First-principles data

r2SCAN run on cadmium gold aluminum sulfide (Cd2AuAlS4) (I-42m), (1 0 1)-oriented surface finished: ionization energy = 5.96 eV